{"formula": "Y2O2(CN2)", "sg": "P-3m1", "xc": "r2SCAN+D4", "Vzz(N) [10²¹ V/m²]": 1.50, "ηQ(N)": 0.00, "¹⁴N NQR frequency ν_+ [MHz]": 0.558}